DFT results

TiCr2In (space group P4/nmm)
functional: DFT-r2SCAN
volume per atom: 16.6 Å^3/atom

α-sodium tetrathioantimonate
functional: r2SCANh
ΔE_f: -0.96 eV/atom

Ni4Pd (space group I4/mmm)
functional: r2SCAN+rVV10
ΔE_f: 0.04 eV/atom

As4 Cd1 In4 Te1 (space group #82)
functional: r2SCAN+rVV10
bulk elastic modulus: 55 GPa

Co2Pd (space group P-3m1), (10-10) surface
functional: DFT-r2SCAN
surface energy per unit area: 1.83 J/m2

Al2 Ge1 Ni1 O6 (space group #146)
functional: r2SCAN+U
calculated minimum direct band gap: 4.11 eV

yttrium rhodium zinc silicide YRhZnSi (space group #47)
functional: DFT-r2SCAN
density: 6.64 g/cm3
decomposition energy (negative if stable): 18 meV atom⁻¹
E_coh: 4.82 eV/atom
Fermi-level density of states: 0.50 per eV per atom

HfPtCu (space group Cmcm)
functional: DFT-r2SCAN
ΔE_f: -0.84 eV/atom

Be1 C1 N2 (space group #57)
functional: DFT-r2SCAN
shear modulus μ: 73 GPa
modulus of elasticity in tension: 180 GPa

As2 Ga3 Ni6 Si1 (space group #31)
functional: DFT-r2SCAN
volume per atom: 13.1 Å^3/atom

CsV3TeSe2 (space group P21/m)
functional: r2SCAN+D4
max. atomic moment: 1.73 μB
saturation magnetization: 0.14 T
absolute spin polarisation at the Fermi level: 2 %

manganese palladium antimonide MnPdSb6 (space group #201), double counting: fixed, kelvin: 600
functional: PBEsol+DMFT at 600 K with a fixed double counting
minimum of the magnetic-ion character at the VBM and at the CBM (DMFT, 0 if gapless or if the gap is set by a wide band): 0.00 %